According to DFT-PBEsol, MgZnSe2 [Pca21] (2 + 2 superlattice) has a mean atomic volume of 24.2 Å³/atom.